Calculated properties

| Crystal | System | Functional | Remark | Result |
|---|---|---|---|---|
| monoclinic ZrO2 | La interstitial migration, path: the lowest for long-range travel along one line, charge +3 | r2SCAN meta-GGA | a rival form or path lies close; not checked against measurements | minimum eigenvalue of ΔP_ij = P_ij(saddle) − ⟨P_ij(ground state)⟩, averaged over orientations, P being the elastic dipole tensor (positive for expansion) -13.4 eV; intermediate principal component of the activation elastic dipole, saddle point minus orientation-averaged ground state (positive if it expands the crystal) -9.4 eV; largest principal value of the saddle-point elastic dipole tensor relative to the orientationally averaged ground-state dipole tensor (positive for lattice expansion) 1.1 eV |
| the gas-phase reaction Sc(SiH3)Cl2 → ScCl2 + SiH3 | - | a collision-limit estimate on CCSD(T)//PBE0-D3(BJ) | not checked against measurements | upper bound on log10(k∞/s⁻¹) at 200 °C -8.9; upper bound on log10(k∞/s⁻¹) at 300 °C -4.3; upper bound on log10(k∞/s⁻¹) at 400 °C -1.2 |
| neutral Te atom interacting with a neutral Os atom in vacuum | lowest-energy electronic solution found, classical scattering integral over the repulsive part of the pair potential, energy as E_CM | scalar-relativistic ωB97M-V | not checked against measurements | MTCS at 100 eV 5.71 Å²; MTCS at 300 eV 3.76 Å²; MTCS at 1000 eV 2.16 Å²; MTCS at 3000 eV 1.22 Å² |
| In-Ga-Zn oxide (amorphous, 4:2:3 metal atomic ratio) | O atom (bonded to 3 In and 1 Zn; 3.45 Å from the defect) at an O vacancy (charge +2; the missing O was bonded to 3 In and 1 Ga; nearest metals In at 2.0 Å, In at 2.4 Å, In at 2.7 Å, Ga at 2.9 Å and In at 3.2 Å) | HSE06 on r²SCAN geometries | such values missed their lab check; a learned potential made the glass | ¹⁷O quadrupolar coupling constant C_Q -2.23 MHz |
| P on the Al sublattice at the Σ7 (321)[-111] symmetric tilt GB of CsCl-ordered RuAl | one solute per 1.00 nm² of boundary area | r2SCAN meta-GGA | not checked against measurements; the host has moments that may be an artifact | Rice-Wang ΔW_sep per solute, most favorable free-surface site on either side of the fracture (< 0 embrittling) -0.28 eV; change in ideal work of separation per area, solute in its most stable free-surface site on either side -0.04 J m-2; free-surface segregation energy ΔE_seg^FS in RuAl, relative to the solute on a substitutional bulk site, for the most stable site on either fracture surface (negative = segregation favored) -0.86 eV |
| O3 on bare, buckled-dimer Si0.5Ge0.5(100) with p(2×2) periodicity | coverage 0.82 per nm², reacted: split into 3 × O (on Si), 2 O-O bonds opened | rev-vdW-DF2//r²SCAN+rVV10 | the same calculation in r2SCAN+rVV10 missed its lab check; one random arrangement of the alloy; other products may be lower | reactive adsorption energy relative to the gas-phase molecule (negative = exothermic) -12.09 eV |
| H-covered 4H-SiC(0001) with bilayer steps, apart from the reacting sites | reaction C2H2(g) → C2H2* (addition to dangling bonds; one C atom bonds to the bare site) at a bare C atom at a step's edge, adjacent C-H group, surface supercell of 2.62 nm² | r²SCAN+rVV10 | this method missed its lab check on barriers | forward reaction barrier from the adsorbed state 0.30 eV; ΔE_TS with reactants at infinite separation as reference 0.10 eV; reverse barrier 1.06 eV; overall barrier height, largest energy difference between any state and a later, higher one 0.30 eV |
| reaction MoH(NH2)Cp2* + H* → Mo(NH2)Cp2* + H2* on Mo/N-terminated β-Mo2N(001) | - | harmonic transition-state theory on r²SCAN+rVV10//rev-vdW-DF2 | the same calculation in rev-vdW-DF2 missed its lab check on barriers; further bonds break past the saddle | log10 of the forward rate constant in s⁻¹ at 200 °C, per site at unit coverages -0.6; log10 of the forward rate constant in s⁻¹ at 300 °C, per site at unit coverages 1.9; log10 of the forward rate constant in s⁻¹ at 400 °C, per site at unit coverages 3.7; log10(k_rev/s⁻¹) at 300 °C, per site at unit coverages 6.6 |
| MoOBr4 on the (110) surface of molybdenum | - | detailed balance with unit sticking on optB88-vdW//rev-vdW-DF2 | the same calculation in rev-vdW-DF2 missed its lab check on binding energies; some starts fell apart, so it may be short-lived | log10 of the desorption rate constant in s⁻¹ at 200 °C -50.3; log10 of the desorption rate constant in s⁻¹ at 300 °C -38.5; log10 of the desorption rate constant in s⁻¹ at 400 °C -30.2 |
| formation of cyclo[CH2CH2CH2CHCHCH]* and H* from cyclo[CH2CH2CH2CH2CHCH]* on the W(110) facet | - | optB88-vdW//rev-vdW-DF2 | the same calculation in rev-vdW-DF2 missed its lab check | energy barrier for the surface reaction from the adsorbed initial state 0.25 eV; transition-state energy relative to the gas-phase reactant -1.43 eV |
| Lu-doped polar orthorhombic HfO2 (Pca2₁) with Lu on 6.25% of cation sites and charge-compensating vacancies on 1.56% of O sites | zero stress, one Hf30Lu2O63 special quasirandom structure (SQS) | r²SCAN+rVV10 | not checked against measurements | calculated band gap (counting any defect levels) 3.8 eV |
| ZnO | complex formed by Li on the Zn site and H at an interstitial site, ground-state configuration in each charge state | r2SCAN meta-GGA | not checked against measurements | Ω_rel at q = 0 1.9 Å3; slope of the defect formation energy versus biaxial strain in the (001) plane (tensile positive) for charge state 0 -10 meV/%; strain coefficient of the formation energy for uniaxial stress along [100], tension positive, charge state q = 0 -3 meV/% |
| amorphous HfO2 with 6.7 OH/nm² | reaction [C5HF6O2]* + Hf(NMe2)4 → NMe2* + [C5HF6O2]Hf(NMe2)3* (Hf(NMe2)4 = tetrakis(dimethylamido)hafnium) at a full inhibitor layer of hexafluoroacetylacetone (enol) (bound by Hhfac + OH* → C5HO2F6* + H2O; 2.5 per nm²), 1.19 nm² periodic slab, gas held at 10 Pa | transition-state theory on r²SCAN+rVV10 | not checked against measurements; from a constrained structure, not a true saddle; one patch of a glass that a learned potential made; the final products' energy is unknown; with estimated vibrations | log10 of the site-normalised net rate (s⁻¹) at 150 °C, parallel reactions not considered -38.5; log10 of the site-normalised net rate (s⁻¹) at 250 °C, parallel reactions not considered -32.4; log10 of the site-normalised net rate (s⁻¹) at 350 °C, parallel reactions not considered -28.2 |
| InGaZnO4 (amorphous) | O atom (neighbours Ga at 1.94 Å (which has 6 O), Ga at 1.96 Å (5 O), Ga at 1.97 Å (5 O), Zn at 2.25 Å (4 O); 3.95 Å from the defect) at interstitial H (charge -1; as H on metal; nearest metals Ga at 1.7 Å, Zn at 1.7 Å, Ga at 3.0 Å, In at 3.3 Å and Ga at 3.4 Å) | LAK on r²SCAN geometries | such values missed their lab check; a learned potential made the glass; the structure isn't a minimum in HSE06; usually not the lowest form at this charge | ¹⁷O quadrupolar coupling constant C_Q -1.39 MHz; electric field gradient asymmetry parameter 0.49 |
| tetragonal (P42/nmc) Hf0.5Zr0.5O2 with La on 3.12% of the cation sites, Sc on 3.12% of the cation sites and compensating vacancies on 1.56% of the O sites | stress-free, one quasi-random Hf15Zr15LaScO63 cell | DFT-LDA | not checked against measurements; the tetragonal cell is distorted, and is tetragonal only on average | smallest pseudocubic lattice constant 5.047 Å; intermediate axis length of the pseudocubic unit cell 5.050 Å; longest edge of the pseudocubic cell 5.117 Å |
| adsorbate-free Co(0001) | band of the symmetric C-H stretch of CH2 bonded to C and S (one mode per cell) at the reacting site after the step EtSH → SEt* + H* (EtSH dissociates at a bond to H), cell area 0.8 nm² | r²SCAN+rVV10 | the product may have lower forms | mean bond distance of the stretching bonds 1.092 Å; Cartesian harmonic force constant k coupling the two atoms along their bond 30.5 eV/Å² |